DFT results

BaCrSe$_2$ in P4/nmm / r2SCAN+rVV10 / Cr quadrupolar coupling magnitude: 11.6 MHz / highest ν$_{NQR}$(Cr): 5.82 MHz
PtAu7 in Fm-3m / r²SCAN / D(E$_F$) with spin-orbit interaction: 0.29 per eV per atom
NiFe$_2$Br$_8$ in C2/m / r2SCAN+U+rVV10 / separation of the two highest valence bands in the VBM spin channel: 0.00 eV
BaRu4Ge4 in I4/m / r²SCAN / bulk modulus B: 142 GPa